| formula | space group | system | theory | remark | result |
|---|---|---|---|---|---|
| CsCl-type RuAl Σ19 (331)[1-10] symmetric tilt grain boundary | - | - | RPBE | not checked against measurements | grain boundary energy 1.498 J/m² |
| F_O in amorphous In-Ga-Zn-O (In:Ga:Zn = 3:1:2) | - | O site originally coordinated by two Zn at 1.93 and 1.94 Å and one In at 2.05 Å | DD-PBE0 | a learned potential made the glass; not checked against measurements; one site in one model | transition level below conduction band (+1/-1) -0.62 eV |
| InGaZnO4 quenched into the amorphous state at 270 K ps⁻¹ | - | In atom (bonded to 6 O at 2.10 to 2.52 Å), no defects, quench #5 | r2SCAN | such values missed their lab check, which had only other elements; a learned potential made the glass | quadrupole coupling C_Q of ¹¹⁵In 208 MHz; field-gradient asymmetry η 0.69 |
| a-InGaZnO (In:Ga:Zn = 1:3:2) | - | O atom (bonded to 3 Ga; 3.86 Å from the defect) at interstitial H (charge -1; as H on metal; nearest metals In at 1.8 Å, Zn at 2.2 Å, Zn at 2.9 Å, Zn at 2.9 Å and Ga at 3.1 Å) | r2SCAN | not checked against measurements; a learned potential made the glass; usually not the lowest form at this charge; includes a lasting rearrangement of the glass; without the cell's charged background, about 0.2 eV higher per unit of positive charge; with the core hole its sign may differ | initial-state O 1s binding-energy shift (relative to its element's mean in the defect-free film) 0.18 eV; initial-state O 1s binding-energy shift (relative to the same atom without the defect) -0.15 eV |
| β-Ga2O3 | - | yttrium replacing gallium (YGa), neutral defect on the octahedrally coordinated Ga site, orientation-averaged | PBEsol (partly with r2SCAN force constants) + T-matrix and Boltzmann transport | the same calculation in r2SCAN missed its lab check | threshold defect concentration (lowering the lattice thermal conductivity at 300 K by 10%) 4e+19 cm⁻³; threshold defect concentration (lowering the lattice thermal conductivity at 300 K by 50%) 9.1e+20 cm⁻³ |
| hydroxylated α-cristobalite SiO2(101) with 4.9 single silanols per nm² | - | reaction O-Si(nPr)Cl2* + H → O-Si(nPr)Cl* + HCl (ligand's removal by a hydrogen atom; following O-H* + Si(nPr)Cl3 → O-Si(nPr)Cl2* + HCl; the grafted Si is bonded to one O of the surface), surface cell area 1.63 nm² | transition-state theory on RPBE//r2SCAN+rVV10 | not checked against measurements | log10 of the rate of crossing the barrier in s⁻¹ (from the gas at 1 Torr, per free site, 100 °C) -2.8; log10 of the rate of crossing the barrier in s⁻¹ (from the gas at 1 Torr, per free site, 200 °C) -1.0; log10 of the rate of crossing the barrier in s⁻¹ (from the gas at 1 Torr, per free site, 300 °C) 0.1; log10 of the rate of crossing the barrier in s⁻¹ (from the gas at 1 Torr, per free site, 400 °C) 0.9 |
| H-transfer step from adsorbed CH2CH2OH to the Rh(111) surface, CH2CH2OH* → CH2CHOH* + H* | - | - | rev-vdW-DF2 | not checked against measurements | reaction energy (each species adsorbed separately) -0.30 eV |
| an isolated pair of neutral Cl and Y atoms | - | lowest electronic state found | scalar-relativistic r2SCAN | - | energy of the next electron configuration found above the lowest (1.1 Å apart) 0.14 eV; energy of the next electron configuration found above the lowest (1.2 Å apart) 0.16 eV; energy of the next electron configuration found above the lowest (1.3 Å apart) 0.17 eV; energy of the next electron configuration found above the lowest (1.4 Å apart) 0.35 eV; energy of the next electron configuration found above the lowest (1.5 Å apart) 0.52 eV; energy of the next electron configuration found above the lowest (1.6 Å apart) 0.57 eV |
| Ta | Im-3m, #229 | substrate-free layer, 1.81 nm thick, parallel to the (111) plane, 19-layer slab | RPBE on rescaled r2SCAN geometries | not checked against measurements | excess energy over the bulk crystal (0 K) 0.329 eV/atom; excess energy per nominal surface area (0 K) 2.59 J/m² |
| Si2N2O | Cmc21 | N on O's site next to a vacancy of O, charge -1, atom: Si with 4 N at 1.62 to 1.77 Å, 1.6 Å from the defect | HSE06 ΔSCF on r2SCAN geometries | such values missed their lab check; the frozen core may make Si's shifts 10 to 20% too large | core-level Si 2p binding-energy shift (relative to the perfect crystal) -1.97 eV |
| reaction SiF* → F* + Si* on Ru/Si-terminated CsCl-type RuSi(110) | - | - | r2SCAN+rVV10//rev-vdW-DF2 | not checked against measurements | reaction energy (each species adsorbed separately) 1.11 eV |
| free-standing (112) slab of tetragonal (P42/nmc) ZrO2 with 8 cation layers | - | HCl adsorbed on both surfaces at 1 per 37 Å² each, indexed to lattice parameters 3.6, 3.6 and 5.2 Å | r2SCAN+rVV10 | not checked against measurements; it may have no barrier to the lower form; sensitive to the arrangement of H; only metastable | spacing between cation layers 1 and 2 (counted from the face with the higher vacuum level) 1.680 Å; spacing between cation layers 2 and 3 (counted from the face with the higher vacuum level) 1.887 Å; spacing between cation layers 3 and 4 (counted from the face with the higher vacuum level) 1.816 Å; spacing between cation layers 4 and 5 (counted from the face with the higher vacuum level) 1.812 Å; spacing between cation layers 5 and 6 (counted from the face with the higher vacuum level) 1.816 Å; spacing between cation layers 6 and 7 (counted from the face with the higher vacuum level) 1.887 Å |
| CH4 on clean Ni(111) | - | molecular adsorbate, areal density 1.20 nm⁻² | r2SCAN+rVV10 | this method missed its lab check | adsorption energy (negative if bound) -0.17 eV |
| the gas-phase dissociative electron attachment e⁻ + SF4Br → SF4⁻ + Br | - | - | B2GP-PLYP-D3(BJ)//ωB97X-D3(BJ) | not checked against measurements; a species has a lower, rearranged form; the neutral has a lower form | thermochemical threshold energy at 0 K -2.45 eV |
| monoclinic HfO2 | - | yttrium replacing hafnium (YHf), total spin moment of 2 μB in the +1 charge state and 1 μB in the 0 charge state | HISS | the same atoms are lower as another defect | mass-weighted displacement ΔQ between the charge states (+1/0) 3.70 amu^½ Å; largest displacement of an atom between the charge states (+1/0) 0.18 Å |
| an adlayer of Cp on Mo(111) | - | 1.2 nm² cell | RPBE//rev-vdW-DF2 | not checked against measurements | mean formation energy per adsorbate (0.8 per nm², against CH4(g) and H2(g)) 5.16 eV; mean formation energy per adsorbate (1.7 per nm², against CH4(g) and H2(g)) 5.51 eV; mean formation energy per adsorbate (2.5 per nm², against CH4(g) and H2(g)) 5.69 eV; mean formation energy per adsorbate (3.3 per nm², against CH4(g) and H2(g)) 5.91 eV; mean formation energy per adsorbate (4.2 per nm², against CH4(g) and H2(g)) 6.38 eV |
| a vacancy of W in free-standing monolayer WSe2 (2H) under 4% biaxial tension | - | - | dielectric-dependent range-separated hybrid r2SCAN | such values missed their lab check | transition level above valence band (-1/-2) 1.98 eV; transition level below conduction band (-1/-2) -0.02 eV; transition level relative to the vacuum level (-1/-2) -3.87 eV |
| Mo(N(CH3)2)2(NH3) adsorbed on Mo/N-terminated β-Mo2N(001) | - | - | optB88-vdW//rev-vdW-DF2 | the same calculation in rev-vdW-DF2 missed its lab check | formation energy (against Mo(s), CH4(g), NH3(g) and H2(g)) 0.69 eV |
| freestanding (111)-oriented nonpolar Pbcn Hf0.5Zr0.5O2 thin film with a thickness of 5 cation layers | - | 4 H2O adsorbed on each side of the slab per 48 Å² cell, Hf and Zr on alternating planes, indexed to a 4.9 × 5.7 × 5.2 Å bulk cell | r2SCAN+rVV10 | not checked against measurements | surface stress along the cell's 7.18 Å edge (positive if tensile) 0.28 N/m; surface stress perpendicular to the cell's 7.18 Å edge (positive if tensile) 0.22 N/m; magnitude of the shear surface stress along the cell's 7.18 Å edge 0.02 N/m |
| an In vacancy near the interface of amorphous Al2O3 on bixbyite In2O3(001) | - | 3.7 Å into the bixbyite In2O3 from interface 1 | r2SCAN | one site in one model; the same calculation in HSE06 missed its lab check | transition level above valence band of bixbyite In2O3 (0/-2) 1.00 eV; transition level above valence band of bixbyite In2O3 (0/-3) 1.04 eV |
| reaction Ru(cymene)(chd)* + O* → Ru(cyclo[CH2CHCHCHCHCH])(cymene)* + OH* on Ru(10-11) | - | chd: 1,3-cyclohexadiene, cymene: p-cymene | harmonic transition-state theory on optB88-vdW//rev-vdW-DF2 | the same calculation in rev-vdW-DF2 missed its lab check on barriers | log10 of the forward rate constant in s⁻¹ (200 °C, per site at unit coverages) -4.6; log10 of the forward rate constant in s⁻¹ (300 °C, per site at unit coverages) -1.5; log10 of the forward rate constant in s⁻¹ (400 °C, per site at unit coverages) 0.7; log10 of the backward rate constant in s⁻¹ (300 °C, per site at unit coverages) -25.0 |
| gaseous (diethylamino)silane (SiH3(NEt2)) | - | Si atom (bonded to 3 H and N), isolated, in vacuum | HSE06 ΔSCF on r2SCAN+rVV10 geometries | - | core-level Si 2p3/2 binding energy (from the vacuum level, calibrated to one measured line) 106.57 eV; core-level Si 2p3/2 binding-energy shift (relative to Si bonded to 4 H in gaseous SiH4) -0.53 eV |
| a-InGaZnO (In:Ga:Zn = 1:1:2) | - | Zn atom (bonded to 4 O at 1.90 to 2.13 Å), no defects, quench #5 | LAK on r2SCAN geometries | such values missed their lab check; a learned potential made the glass; the sign means little, as η is near 1 | quadrupole coupling C_Q of ⁶⁷Zn 27.3 MHz |
| aluminum and gallium co-doped monoclinic ZrO2 (P21/c) on 6.25% and 6.25% of cation sites respectively, with 3.12% of O sites vacant for charge compensation | - | zero stress, one Zr28Al2Ga2O62 special quasirandom structure (SQS) | HSE06 | not checked against measurements | mean optical permittivity 4.35 |